Simulation summary

| Compound | Symmetry | Method | Formation energy [eV per atom] |
|---|---|---|---|
| Nb2V2O7F5 | P1 | r²SCAN+rVV10 | -2.94 |
| Co2TbSi2 | I4/mmm | DFT (PBE) | -0.82 |
| hexagonal NaLuTe$_{2}$ | P6$_{3}$/mmc | r2SCAN meta-GGA | -1.47 |
| hexagonal Lu$_{3}$Ni$_{3}$Al$_{3}$H$_{2}$ | P$\bar{6}$2m | r2SCAN meta-GGA | -0.62 |